DFT results

Task: estimate the DFT (PBEsol) result for the (1 0 1) face of Nb$_2$Ni intermetallic (I4/mcm) (d$_{slab}$ = 11.4 Å).
Answer: work function 4.22 eV

Task: estimate the r2SCAN+SOC result for half-Heusler PdMgSb(1 1 0) (d$_{slab}$ = 15.5 Å) (remark: doubtful).
Answer: density of states within about 0.2 eV of the Fermi level 0.411 states/eV per atom

Task: estimate the optB88-vdW result for the (010) surface of Hf2TiMoN2 (Amm2) (3.7 Å film).
Answer: calculated band gap 0.00 eV

Task: estimate the HSE06+D3(BJ) result for a P$_\text{Zr}$ (q = 0) center (site 3 of 3) in Zr$_5$P$_2$Se$_4$ (C2/m) (33-atom supercell, elemental reference states) (remark: doubtful: it includes the strain energy of another functional's geometry).
Answer: defect formation energy 4.18 eV

Q: What does DFT (PBEsol) give for KAgHfS$_3$ (potassium silver hafnium sulfide) (Cmcm) (remark: doubtful)?
A: The mean electron mass is 0.62 m_e.

Q: What does r2SCAN meta-GGA give for TiCo$_7$ intermetallic (Fm$\bar{3}$m) (remark: doubtful)?
A: The density of states within about 0.4 eV of the Fermi level is 0.640 states/eV per atom, the spin polarisation near the Fermi level is -59.79 % and the largest spin moment on one atom is 2.022 μB.

Task: estimate the AM05 result for a Pt$_\text{Zr}$ center in zirconium germanate (ZrGeO$_4$) (I4$_1$/a) (1 of 4 replaced) (remark: doubtful: it includes the strain energy of another functional's geometry).
Answer: substitution energy 11.13 eV

Q: What does r2SCAN meta-GGA give for Au6AgIn3 (P21/m)?
A: The density of states within about 0.4 eV of the Fermi level is 0.304 states/eV per atom.

Q: What does DFT-LDA give for a neutral Cu interstitial in Zr3NiCu2Al3 (P31m) (27-atom cell, from the pure elements) (remark: doubtful: it includes the strain energy of another functional's geometry)?
A: The defect formation energy is 1.96 eV.

Task: estimate the PET-MAD-S 1.6 (machine-learned potential) result for a V$_\text{Pt}$ (q = 0) center (site 4 of 4) in Ti$_2$Pt$_9$In intermetallic (P4/mmm) (24-atom supercell, elemental reference states).
Answer: defect formation energy 1.50 eV

Q: What does HSE06 hybrid DFT give for the (001) surface of CoNi (Pnma) (9.9 Å film)?
A: The largest spin moment on one atom is 2.302 μB.

Task: estimate the HISS result for Sr2ZrO4 (Pbam).
Answer: calculated widest gap near the Fermi level 5.961 eV and calculated gap between filled and empty levels 5.961 eV